At the r2SCAN+rVV10 level, perovskite BaZrO3 with 2 substitutional Nb_Zr and 1 V_Ba in 8 formula units (minimum-energy configuration among those examined, no residual stress, sp. gr. R-3m) (remark: not checked against measurements) shows an effective coordination number (ECoN) of Zr of 5.9, a maximum Zr displacement from the ideal position of 0.05 Å, a ⟨Nb–X⟩ bond length of 2.003 Å, a d_min of Nb bonds of 1.992 Å, an effective coordination number (ECoN) of Nb of 6 and a maximum Nb displacement from the ideal position of 0.01 Å. According to r2SCAN+rVV10, perovskite SrZrO3 with 1 substitutional Zn_Zr and 1 V_O in 8 formula units (lowest in energy of the arrangements tried, cell shape and volume relaxed, space group P1) (remark: not checked against measurements) has an effective coordination number (ECoN) of Zr of 5.8, a maximum Zr displacement from the ideal position of 0.18 Å, a ⟨Zn–X⟩ bond length of 2.057 Å, a d_min of Zn bonds of 2.009 Å, an effective coordination number (ECoN) of Zn of 5 and a maximum Zn displacement from the ideal position of 0.09 Å. At the r2SCAN+rVV10 level, zinc blende Al0.75Sc0.25N with Zn on 8.33% of the cation sites and Zr on 8.33% of the cation sites (stress-free, one quasi-random Al28Sc12Zr4Zn4N48 cell) shows a Zr effective coordination number of 3.9, a mean interatomic distance from Zr to its bonded neighbors of 2.059 Å, a N effective coordination number of 3.8 and a mean interatomic distance from N to its bonded neighbors of 1.960 Å. At the r2SCAN+rVV10 level, ZrO2 in the polar orthorhombic phase (space group Pca2_1, No. 29) with uncompensated V_O on 1.56% of O sites (clamping: polar-phase (001) plane at -2% biaxial strain, orientation: lowest in energy for this phase, cell: Zr32O63) shows a Zr effective coordination number of 6.6, a mean interatomic distance from Zr to its bonded neighbors of 2.145 Å, an O effective coordination number of 3.4 and a mean interatomic distance from O to its bonded neighbors of 2.143 Å.